DFT results

| Formula | Space group | Functional | Remark | Result |
|---|---|---|---|---|
| ordered Ba0.5Sr0.5CuSeF | P4mm | r2SCAN + SOC | - | intrinsic thermopower at 900 K -595 μV K⁻¹ |
| BaCaMgP2 | Cmc21 | r2SCAN + SOC | The undoped crystal's own electrons and holes change the coefficient by 10 μV/K or more up to 10¹⁸ per cm³ at 900 K, and the second set's often at heavier doping and lower temperature too. Those values hang on the gap, and on giving electrons and holes the same relaxation time. r2SCAN usually makes a gap too narrow. HSE06 gives these bands a gap of 1.38 eV | intrinsic thermopower at 600 K -237 μV K⁻¹; intrinsic thermopower at 900 K -194 μV K⁻¹ |
| GeP7 | P21/c | HSE06 + SOC | - | Seebeck coefficient α (undoped, direction of maximum σ, T = 600 K) 401 μV K⁻¹; Seebeck coefficient α (undoped, direction of maximum σ, T = 900 K) 379 μV K⁻¹; Seebeck coefficient α without doping (second most conductive axis, T = 600 K) 45 μV K⁻¹; Seebeck coefficient α without doping (second most conductive axis, T = 900 K) -23 μV K⁻¹; zero-doping Seebeck coefficient at 600 K in the third most conductive principal direction -322 μV K⁻¹; zero-doping Seebeck coefficient at 900 K in the third most conductive principal direction -200 μV K⁻¹ |
| K4CdAs2 | R-3m | r2SCAN + SOC | The undoped crystal's own electrons and holes change the coefficient by 10 μV/K or more up to 10¹⁹ per cm³ at 900 K, and the second set's often at heavier doping and lower temperature too. Those values, of which some even have their sign reversed, hang on the gap, and on giving electrons and holes the same relaxation time. r2SCAN usually makes a gap too narrow. HSE06 gives these bands a gap of 1.28 eV | intrinsic Seebeck coefficient along the a axis at 600 K -696 μV K⁻¹; intrinsic Seebeck coefficient along the a axis at 900 K -478 μV K⁻¹; intrinsic c-axis thermopower at 600 K -818 μV K⁻¹; intrinsic c-axis thermopower at 900 K -558 μV K⁻¹ |
| Cs2ZrSe3 | Cmcm | r2SCAN + SOC | - | intrinsic thermopower at 900 K 31 μV K⁻¹ |
| Ag2InGaSe4 | I-4 | r2SCAN + SOC | The undoped crystal's own electrons and holes change the coefficient by 10 μV/K or more up to 10¹⁸ per cm³ at 600 K and up to 10¹⁹ at 900 K, and the second set's often at heavier doping and lower temperature too. Those values, of which some even have their sign reversed, hang on the gap, and on giving electrons and holes the same relaxation time. r2SCAN usually makes a gap too narrow. HSE06 gives these bands a gap of 1.15 eV | intrinsic thermopower at 600 K -394 μV K⁻¹; intrinsic thermopower at 900 K -270 μV K⁻¹ |
| chalcopyrite ZnSnAs2 | I-42d | HSE06 + SOC | - | intrinsic Seebeck coefficient along the a axis at 600 K -432 μV K⁻¹; intrinsic Seebeck coefficient along the a axis at 900 K -278 μV K⁻¹; intrinsic c-axis thermopower at 600 K -425 μV K⁻¹; intrinsic c-axis thermopower at 900 K -272 μV K⁻¹ |
| Ba2CaBi2 | Cmc21 | r2SCAN + SOC | The undoped crystal's own electrons and holes change the coefficient by 10 μV/K or more up to 10¹⁸ per cm³ at 900 K, and the second set's often at heavier doping and lower temperature too. Those values hang on the gap, and on giving electrons and holes the same relaxation time. r2SCAN usually makes a gap too narrow. HSE06 gives these bands a gap of 0.95 eV | intrinsic thermopower at 600 K -332 μV K⁻¹; intrinsic thermopower at 900 K -278 μV K⁻¹ |